Calculated properties

- SiH$_{4}$* → SiH$_{3}$* + H* on Co/Si-terminated CoSi(100) with 3.2 Me-amd per nm², 1.56 nm² cell, Me-amd: N,N'-dimethylacetamidinate: rev-vdW-DF2 (remark: this method missed its lab check on clean surfaces' barriers; the layer has a lower arrangement that the search missed) apparent activation barrier, referenced to the gas-phase reactant -0.55 eV
- diamond-cubic Ge (Fd-3m), Al on Ge's site next to Sb on Ge's site, in its lowest form at each charge: DD-r2SCAN algebraically smallest eigenvalue of P$_{ij}$, the elastic dipole tensor, in the 0 charge state (positive if the crystal expands) 5.9 eV, P$_{2}$ (q = 0), elastic dipole tensor eigenvalue with P$_{1}$ ≤ P$_{2}$ ≤ P$_{3}$ (positive for expansion) 6.5 eV, elastic dipole tensor, max. principal value (q = 0, > 0 for expansion) 6.5 eV
- single Sn adatom at an A step (with a square microfacet) of Ir(111): PBEsol (remark: the same calculation in r2SCAN+rVV10 missed its lab check on metal adatoms) E$_{ad}$ at the lower side of the step edge (isolated-atom reference, negative = stable) -6.182 eV
- hydroxylated monoclinic HfO2(-111), with 2.3 terminal OH and 2.3 bridging OH per nm², reaction O-H* + O-Si(SiCl3)Cl2* → (O)2Si(SiCl3)Cl* + HCl (later ligand exchange; following O-H* + Si2Cl6 → O-Si(SiCl3)Cl2* + HCl; the grafted Si is bonded to one OH of the surface; SiCl3 = trichlorosilyl), 1.31 nm² cell: r2SCAN+rVV10 (remark: a surface group had already gained or lost an atom, unlike in the equation; the starting fragment isn't quite the equation's) ZPE change from reactants to separated products -0.13 eV
- adsorbate-free (10-10) surface of wurtzite-type ZnO, reaction SiH3(NiPr2) → SiH3* + NiPr2* (dissociative adsorption), cell cross-section 1.34 nm² parallel to the surface: r2SCAN+rVV10 (remark: charge probably enters the slab's conduction band, so it's sensitive to the k-mesh and method; other bonds change too; the path was followed in a higher electronic state) ZPE contribution to the overall reaction energy, from the separated reactants to the product -0.04 eV
- H2 adsorbed on Ru(0001) precovered with 2.9 CH2CHCH2 per nm², 1.02 nm² cell: rev-vdW-DF2 (remark: this method missed its lab check on clean surfaces; it may split as it lands) adsorption energy relative to that on the clean surface (positive = destabilized) 0.10 eV
- Si(111) with a full monolayer of OH groups in on-top sites, band of the O-H stretch of weakly hydrogen-bonded OH bonded to Si (one mode per cell) at the reacting site after the step O-H* + MoO2Cl2 → O-MoO2Cl* + HCl, cell covering 1.2 square nanometres: PBEsol (remark: an idealized termination; the product may have lower forms) average length of the stretching bonds 0.982 angstrom
- amorphous In$_{2}$O$_{3}$, O atom (bonded to 3 In; 2.68 Å from the defect) at an O vacancy holding one H (charge +1; as H on metal; the missing O was bonded to 4 In; nearest metals In at 2.3 Å, In at 2.4 Å, In at 2.5 Å, In at 2.6 Å and In at 3.5 Å): LAK on r2SCAN geometries (remark: such values missed their lab check; a learned potential made the glass) NQCC C_Q for ¹⁷O 3.81 MHz
- decomposition of surface-bound Ni(CO)$_{2}$ to surface-bound Ni(CO) and CO on aluminum-terminated Ni$_{2}$Al$_{3}$(10-11): r2SCAN+rVV10//rev-vdW-DF2 (remark: the same calculation in rev-vdW-DF2 missed its lab check) E$_{a}$ from the adsorbed reactant 1.10 eV
- single Co adatom on the Ta(110) surface alloy with 25 at.% Pt in the outermost layer: PBEsol (remark: not checked against measurements; the added element's arrangement is assumed) hopping diffusion barrier E$_{hop}$ along the lowest-barrier direction 0.793 eV
- bare C54-TiSi2(001), surface Si atom (bonded to 2 Si and 4 Ti, and to S of the adsorbate; 0.1 Å below the adsorbate-free surface's top heavy atom) beside adsorbed atomic S, coverage 0.64 per nm²: RPBE ΔSCF on r2SCAN+rVV10 geometries (remark: its lab check passed, but had no case like this; the thin slab distorts; the surface is metastable, as it has a lower form) Si 2p3/2 BE (vs. E$_{F}$, one-point calibration to experiment) 99.69 eV, ΔBE(Si 2p3/2) vs. the substrate peak 0.61 eV
- amorphous Zr2Al2O7, reaction Zr-O + HBr → Zr-Br + H-O of one molecule with one Zr-O bond, at one 2.19 Å bond picked as typical, with the attacked Zr bonded to 7 O, and the leaving O to 1 Al and 3 Zr at angles of 101°, 105° and 114° to the bond, with the molecule beside it, before it reacts: r2SCAN+rVV10 (remark: a learned potential made the glass; other bonds change too) distance between the attacked Zr and the leaving O 2.16 angstrom, internuclear distance r between the attacked zirconium and the bromine of the attacking molecule 2.87 angstrom, r(Br_mol···H_transferred) 1.48 angstrom, distance between the leaving O and the transferred H 2.82 angstrom